DFT results

With DFT-r2SCAN, we obtain for a neutral missing zinc atom (next to 1 Ti, 6 Zn and 7 Zr) in Zn<sub>6</sub>TiZr<sub>5</sub> (space group Cmmm, #65) (pure-element reservoirs, 36-atom supercell) an E<sub>form</sub> of 1.92 eV.
With DFT-HSE06, we obtain for a neutral missing bromine atom (site 2 of 3) in Li<sub>3</sub>K<sub>2</sub>Br<sub>5</sub> (space group C2/m, #12) (pure-element reservoirs, 30-atom supercell) (remark: doubtful: it includes the strain energy of another functional's geometry) an E<sub>form</sub> of 4.29 eV.
With DFT-HSE06, we obtain for a neutral missing tin atom (next to 12 Pd) in Sn<sub>3</sub>Au<sub>6</sub>Pd<sub>7</sub> (space group P4/mmm, #123) (pure-element reservoirs, 32-atom supercell) (remark: doubtful: it includes the strain energy of another functional's geometry) an E<sub>form</sub> of 3.06 eV.
With DFT-PBEsol, we obtain for neutral interstitial hydrogen in Co<sub>6</sub>FeGe (space group P-6m2, #187) (pure-element reservoirs, 24-atom supercell) an E<sub>form</sub> of -0.25 eV.
Calculations on a neutral missing indium atom (next to 2 As and 2 Sb) in In<sub>4</sub>PAs<sub>2</sub>Sb (space group P1, #1) (pure-element reservoirs, 32-atom supercell) with r2SCAN+SOC (remark: doubtful: it includes the strain energy of another functional's geometry) yield an E<sub>form</sub> of 2.68 eV.
Calculations on a neutral Ag-on-Ca antisite in Sr2CaAg2 (space group P4/mbm) (30-atom cell, from the pure elements) with DFT-PBEsol yield an E<sub>form</sub> of 0.34 eV.
Calculations on a neutral missing tin atom in Sn<sub>2</sub>In<sub>3</sub>PtSr<sub>3</sub> (space group P31m, #157) (pure-element reservoirs, 27-atom supercell) with r2SCAN-L (remark: doubtful: it includes the strain energy of another functional's geometry) yield an E<sub>form</sub> of 1.02 eV.
With r2SCAN+rVV10, we obtain for a neutral missing selenium atom (site 2 of 10) in VMoTa<sub>3</sub>Se<sub>10</sub> (space group R3m, #160) (pure-element reservoirs, 45-atom supercell) an E<sub>form</sub> of 1.17 eV.
Calculations on a neutral missing niobium atom (site 1 of 2) in Nb<sub>2</sub>ZrN<sub>3</sub> (space group R32, #155) (pure-element reservoirs, 48-atom supercell) with DFT-HSE06 (remark: doubtful: it includes the strain energy of another functional's geometry) yield an E<sub>form</sub> of 3.92 eV.
With PET-OMAD-S (machine-learned potential), we obtain for a neutral missing aluminum atom in AlRh<sub>2</sub>Nb (space group P4/mmm, #123) (pure-element reservoirs, 32-atom supercell) an E<sub>form</sub> of 3.24 eV.
Calculations on a neutral N vacancy (next to 3 Sc and 1 Sn) in MgSc6SnN8 (space group P-42m) (32-atom cell, from the pure elements) with DFT-PBEsol yield an E<sub>form</sub> of 2.77 eV.
With PET-OMat-S (machine-learned potential), we obtain for a neutral chromium-on-copper antisite defect in CrCuS<sub>2</sub> (space group R3m, #160) (pure-element reservoirs, 28-atom supercell) an E<sub>form</sub> of 0.56 eV.
Calculations on a neutral missing cobalt atom (next to 2 Co and 10 Ir) in Co<sub>3</sub>Ir<sub>5</sub> (space group Cmmm, #65) (32-atom simulation cell, Ir-rich chemical potentials) with MACE-MPA-0 (machine-learned potential) yield an E<sub>form</sub> of 2.09 eV.
Calculations on a neutral Zn vacancy in Zr3Pd3Zn2Al (space group Amm2) (27-atom cell, from the pure elements) with DFT-HSE06 (remark: doubtful: it includes the strain energy of another functional's geometry) yield an E<sub>form</sub> of 2.05 eV.
Calculations on a neutral missing titanium atom (6-fold site) in InTi<sub>3</sub>N<sub>2</sub> (space group P6<sub>3</sub>/mmc, #194) (pure-element reservoirs, 48-atom supercell) with DFT-HSE06 (remark: doubtful: it includes the strain energy of another functional's geometry) yield an E<sub>form</sub> of 3.10 eV.
Calculations on a neutral missing rhodium atom in Rh<sub>2</sub>MgSi (space group Fm-3m, #225) (pure-element reservoirs, 32-atom supercell) with OFR2 yield an E<sub>form</sub> of 1.15 eV.